r²SCAN+SOC predicts that a lithium-on-gold substitution (Li_Au) (site 1 of 3) in orthorhombic Sr2MgAu4In3 [C222] (1 out of 12) (remark: doubtful: it includes the strain energy of another functional's geometry) has an energy of substitution of 0.20 eV. MACE-MPA-0 (machine-learned potential) predicts that an yttrium-on-lanthanum substitution (Y_La) in monoclinic SrLaAgSe3 [C2/m] (1 out of 6) has an energy of substitution of 0.27 eV. SevenNet-0 (machine-learned potential) predicts that a chlorine-on-fluorine substitution (Cl_F) (2-fold site) in a sheet of PtOF2 (1 out of 16) has an energy of substitution of 1.36 eV. GGA-PBEsol gives an oxygen-on-nitrogen substitution (O_N) (next to 1 B) in tetragonal La2YNi2B2N3 [I4/mmm] (1 out of 15) an energy of substitution of -2.28 eV.